DFT (LDA) gives LuFeSi [Pnma] a density of states within about 0.4 eV of the Fermi level of 0.985 states/eV per atom.
PBEsol+D3 predicts that In2BiAs (indium bismuth arsenide) [No. 115] has a bulk modulus of 48 GPa.